With r2SCAN, we obtain for Cu (Fm-3m) (in compression along [111], other stresses relaxed) a min. phonon freq. (8% compressive strain, small-supercell q-points, excl. Γ acoustic modes, imaginary if < 0) of 2.48 THz and a min. phonon freq. (12% compressive strain, small-supercell q-points, excl. Γ acoustic modes, imaginary if < 0) of 1.45 THz.
Calculations on RuAl (Pm-3m) (in hydrostatic tension) with r2SCAN (remark: run without spin, though a magnetic state lies lower at the highest stress) yield a lowest vibrational frequency of a small supercell at 8% average linear strain (rigid translations removed, imaginary shown as negative) of 1.95 THz and a lowest vibrational frequency of a small supercell at 10% average linear strain (rigid translations removed, imaginary shown as negative) of 1.75 THz.
With r2SCAN, we obtain for iridium (Ir) (Fm-3m) (hydrostatic tensile loading) a lowest vibrational frequency of a small supercell at 6% average linear strain (rigid translations removed, imaginary shown as negative) of 1.17 THz.
Calculations on tantalum (Ta) (Im-3m) (under uniaxial compression along [100], all other stress components relaxed) with r2SCAN yield a min. phonon freq. (5% compressive strain, small-supercell q-points, excl. Γ acoustic modes, imaginary if < 0) of 1.74 THz.
Calculations on titanium nitride (TiN) (Fm-3m) (pure shear stress on the (001) plane in the [110] direction) with r2SCAN yield a lowest phonon frequency at 24.5% shear strain (small-supercell wavevectors, translational modes excluded, negative if imaginary) of 1.38 THz.
Calculations on WSi2 (I4/mmm) (C11b structure, in uniaxial strain normal to (110), lateral lattice held) with r2SCAN (remark: past the first instability in r2SCAN) yield a lowest vibrational frequency of a small supercell strained 12% in tension (rigid translations removed, imaginary shown as negative) of -1.69 THz and a lowest vibrational frequency of a small supercell strained 18% in tension (rigid translations removed, imaginary shown as negative) of -4.93 THz.
With r2SCAN, we obtain for CoSi2 (Fm-3m) (fluorite-type structure, in shear on (111) along [-1-12], other stresses relaxed) (remark: past the first instability in r2SCAN) a lowest phonon frequency at 14% shear strain (small-supercell wavevectors, translational modes excluded, negative if imaginary) of -2.57 THz, a lowest phonon frequency at 24.5% shear strain (small-supercell wavevectors, translational modes excluded, negative if imaginary) of -5.17 THz and a lowest phonon frequency at 38.5% shear strain (small-supercell wavevectors, translational modes excluded, negative if imaginary) of -6.29 THz.
Calculations on alumina (Al2O3) (R-3c) (corundum-type, under pure shear stress along [0-111] on (01-12)) with r2SCAN yield a lowest phonon frequency at 17.5% shear strain (small-supercell wavevectors, translational modes excluded, negative if imaginary) of 4.93 THz.
With r2SCAN, we obtain for BAs (F-43m) (in tension along [110], other stresses relaxed) a lowest vibrational frequency of a small supercell strained 20% in tension (rigid translations removed, imaginary shown as negative) of 4.06 THz.
Calculations on rhodium (Rh) (Fm-3m) (under uniaxial compression along [111], all other stress components relaxed) with r2SCAN (remark: run without spin, though a magnetic state lies lower at the highest stress) yield a min. phonon freq. (8% compressive strain, small-supercell q-points, excl. Γ acoustic modes, imaginary if < 0) of 2.65 THz and a min. phonon freq. (10% compressive strain, small-supercell q-points, excl. Γ acoustic modes, imaginary if < 0) of 1.45 THz.
With r2SCAN, we obtain for molybdenum (Mo) (Im-3m) (pure shear stress on the (110) plane in the [1-10] direction) a lowest phonon frequency at 14% shear strain (small-supercell wavevectors, translational modes excluded, negative if imaginary) of 2.89 THz.
With r2SCAN, we obtain for ZnO (P63mc) (wurtzite structure, in tension along [10-10], other stresses relaxed) a lowest vibrational frequency of a small supercell strained 13.8% in tension (rigid translations removed, imaginary shown as negative) of 2.16 THz.